Computed values

At the PBE0-D3(BJ) level, the gas-phase reaction Y(OtBu)3 + H2O → Y(OH)(OtBu)2 + tBuOH (remark: not checked against measurements; the saddle lies below the separated products; the reactants first form a complex; the barrier from the reactants' complex may be much higher) shows an activation enthalpy at 298 K (one step, from separated reactants) of -85.2 kJ/mol and an activation entropy at 298 K and 1 bar (one step, from separated reactants) of -175 J/(mol K).
According to CCSD(T)//PBE0-D3(BJ), the gas-phase reaction HfCp2Me2 + NH3 → HfCpMe2(NH2) + CpH (remark: not checked against measurements; the barrier from the reactants' complex may be much higher) has an activation enthalpy at 298 K (one step, from separated reactants) of 146.5 kJ/mol.
According to r2SCAN-D4//PBE0-D3(BJ), the gas-phase reaction SiH(NMe2)3 → SiH2(NMe2)2 + MeN=CH2 (remark: not checked against measurements) has an activation enthalpy at 298 K (one step) of 294.8 kJ/mol.
According to ωB97M-V//ωB97X-D3(BJ), the gas-phase abstraction Mo(PhEt)2 + OH → Mo(cyclo[C(CHCH3)CHCHCHCHCH])(PhEt) + H2O (PhEt: ethylbenzene) (remark: this method missed its lab check on activation energies) has an activation enthalpy at 298 K (from separated reactants, doublet path) of -94.2 kJ/mol.
According to r2SCAN-D4//PBE0-D3(BJ), the gas-phase reaction Pt(MeCp)(CH3)3 → Pt(MeCp)(CH3) + C2H6 (remark: the same calculation in ωB97M-V missed its lab check on main-group barriers) has an activation enthalpy at 298 K (one step) of 196.3 kJ/mol.
At the ωB97M-V//ωB97X-D3(BJ) level, the gas-phase abstraction CuI + H → Cu + HI (remark: this method missed its lab check on activation energies; the saddle lies below the separated products) shows an activation enthalpy at 298 K (from separated reactants, doublet path) of -38.6 kJ/mol.
At the r2SCAN-D4//PBE0-D3(BJ) level, the gas-phase reaction GeH4 + HF → GeH3F + H2 (remark: not checked against measurements; a structure keeps a stray imaginary mode; the barrier from the reactants' complex may be much higher) shows an activation enthalpy at 298 K (one step, from separated reactants) of 144.5 kJ/mol.
At the ωB97M-V//ωB97X-D3(BJ) level, WF6 + H2O2 → W(OOH)F5 + HF (gas-phase protonolysis) (remark: this method missed its lab check on activation energies) shows an activation enthalpy at 298 K (from separated reactants, singlet path) of 75.5 kJ/mol.
According to PBE0-D3(BJ), the gas-phase reaction La(iPrCp)3 + NH3 → La(iPrCp)2(NH2) + iPrCpH (remark: not checked against measurements; the saddle lies below the separated products; the barrier from the reactants' complex may be much higher) has an activation enthalpy at 298 K (one step, from separated reactants) of 84.5 kJ/mol and an activation entropy at 298 K and 1 bar (one step, from separated reactants) of -149 J/(mol K).
According to ωB97M(2)//PBE0-D3(BJ), the gas-phase reaction CH3CH2OH → C2H4 + H2O (remark: the same calculation in ωB97M-V missed its lab check on main-group barriers) has an activation enthalpy at 298 K (one step) of 272.6 kJ/mol.
According to PBE0-D3(BJ), the gas-phase reaction Hf(NEt2)4 + HF → HfF(NEt2)3 + HNEt2 (remark: not checked against measurements; the reactants first form a complex; the barrier from the reactants' complex may be much higher) has an activation enthalpy at 298 K (one step, from separated reactants) of -43.5 kJ/mol and an activation entropy at 298 K and 1 bar (one step, from separated reactants) of -159 J/(mol K).
At the ωB97M-V//ωB97X-D3(BJ) level, the oxidative addition reaction MoCl4 + H2O → MoH(OH)Cl4 in the gas phase (remark: this method missed its lab check on activation energies) shows an activation enthalpy at 298 K (from separated reactants, triplet path) of 292.1 kJ/mol.
According to ωB97M-V//ωB97X-D3(BJ), the formation of GaF2 and SiH3F from GaF3 and SiH3 via gas-phase abstraction (remark: this method missed its lab check on activation energies) has an activation enthalpy at 298 K (from separated reactants, doublet path) of -41.2 kJ/mol.
At the PBE0-D3(BJ) level, the gas-phase reaction TeH(CF3) → Te + CHF3 (remark: not checked against measurements; the products need a change of spin) shows an activation enthalpy at 298 K (one step) of 201.2 kJ/mol and an activation entropy at 298 K and 1 bar (one step) of -1 J/(mol K).
At the PW6B95-D3(BJ)//ωB97X-D3(BJ) level, the gas-phase abstraction ScCl3 + H → ScCl2 + HCl (remark: the same calculation in ωB97M-V missed its lab check on activation energies; the saddle lies below the separated products) shows an activation enthalpy at 298 K (from separated reactants, doublet path) of 9.5 kJ/mol.
According to r2SCAN-D4//PBE0-D3(BJ), the gas-phase reaction P(OtBu)3 + H2O → P(OH)(OtBu)2 + tBuOH (remark: not checked against measurements; the barrier from the reactants' complex may be much higher) has an activation enthalpy at 298 K (one step, from separated reactants) of 154.4 kJ/mol.
At the ωB97M-V//ωB97X-D3(BJ) level, the gas-phase reaction CoCp(CO)2 + Si(CH3)(OSiH3)3 → Co(CH3)(CO)2 + Si(OSiH3)3(cyclo[CHCHCHCHCH]) (second reactant: a molecular model of a methyl; surface modeled: a low-k organosilicate) (remark: not checked against measurements) shows an activation enthalpy at 298 K (from separated reactants, triplet path) of 231.6 kJ/mol.
According to CCSD(T)//PBE0-D3(BJ), the gas-phase reaction Lu(OiPr)3 → LuH(OiPr)2 + Me2CO (remark: not checked against measurements; the saddle lies below the separated products) has an activation enthalpy at 298 K (one step) of 109.1 kJ/mol.
At the PBE0-D3(BJ) level, the gas-phase reaction CrO2(OiPr)2 → CrO2H(OiPr) + Me2CO (remark: not checked against measurements) shows an activation enthalpy at 298 K (one step) of 192.3 kJ/mol and an activation entropy at 298 K and 1 bar (one step) of 7 J/(mol K).
At the ωB97M(2)//PBE0-D3(BJ) level, the gas-phase reaction SiH2Cl2 + HF → SiH2FCl + HCl (remark: not checked against measurements; the barrier from the reactants' complex may be much higher) shows an activation enthalpy at 298 K (one step, from separated reactants) of 106.5 kJ/mol.
According to ωB97M-V//PBE0-D3(BJ), the gas-phase reaction SnCl3(NHEt) → SnCl3(NH2) + C2H4 (remark: not checked against measurements) has an activation enthalpy at 298 K (one step) of 300.3 kJ/mol, a Gibbs energy of activation at 298 K and 1 bar (one step) of 298 kJ/mol, a Gibbs energy of activation at 500 K and 1 bar (one step) of 297 kJ/mol and a Gibbs energy of activation at 700 K and 1 bar (one step) of 296 kJ/mol.
According to PBE0-D3(BJ), the gas-phase reaction Ge(iBu)Cl3 → GeHCl3 + Me2C=CH2 (remark: not checked against measurements) has an activation enthalpy at 298 K (one step) of 290.5 kJ/mol and an activation entropy at 298 K and 1 bar (one step) of -14 J/(mol K).
At the PBE0-D3(BJ) level, the gas-phase reaction AsCl3 + H2O → AsCl2(OH) + HCl (remark: not checked against measurements; the barrier from the reactants' complex may be much higher) shows an activation enthalpy at 298 K (one step, from separated reactants) of 55.0 kJ/mol and an activation entropy at 298 K and 1 bar (one step, from separated reactants) of -145 J/(mol K).
At the r2SCAN-D4//PBE0-D3(BJ) level, the gas-phase reaction In(acac)3 + HF → InF(acac)2 + Hacac (acac: acetylacetonato) (remark: not checked against measurements; the saddle lies below the separated products; the barrier from the reactants' complex may be much higher) shows an activation enthalpy at 298 K (one step, from separated reactants) of -2.8 kJ/mol.